Computed values

| crystal | system | theory | remark | log10 of the first-order rate constant for molecular desorption in s⁻¹ at 150 °C | log10 of the first-order rate constant for molecular desorption in s⁻¹ at 250 °C | log10 of the first-order rate constant for molecular desorption in s⁻¹ at 350 °C |
|---|---|---|---|---|---|---|
| bare Ru(0001) | methoxo(methyl)bis(methylcyclopentadienyl)hafnium adsorbed on a full inhibitor layer of acetic acid (bound by AcOH → C2H3O2* + ½ H2; 7.6 per nm²), less one molecule per cell,, 1.57 nm² cell | transition-state theory on optB88-vdW//r2SCAN+rVV10 | not checked against measurements; with estimated vibrations | 10.3 | 12.0 | 13.0 |